Computed values

compound & space group & theory & heat of formation [eV/atom] \\
\hline
Cu$_{2}$MoBr$_{6}$ & C2/m & r2SCAN+U+rVV10 & -0.57 \\
La5Sb4S & I4/m & r2SCAN+rVV10 & -1.69 \\
Mo$_{3}$Mn$_{8}$Ru & P3m1 & r2SCAN & 0.09 \\
TiV$_{4}$Ir$_{5}$ & Pmma & r2SCAN & -0.63 \\
Ba$_{2}$AcRhO$_{6}$ & C2/m & r2SCAN & -2.41 \\
KScSn$_{2}$Br$_{8}$ & P2/m & r2SCAN+rVV10 & -1.34 \\
Ca3MgAu2 & Immm & r2SCAN & -0.61 \\
Cu4ZnAl & C2/m & r2SCAN & -0.14 \\
Ca$_{2}$ZnO$_{2}$Br$_{2}$ & I4/mmm & r2SCAN+rVV10 & -2.37 \\
RbNaNp$_{2}$Br$_{8}$ & P$\bar{1}$ & r2SCAN+rVV10 & -1.85 \\
CuAl$_{2}$Se$_{4}$ & I$\bar{4}$2m & r2SCAN & -0.75 \\
CuPd$_{3}$Te$_{6}$ & R3 & r2SCAN & -0.22 \\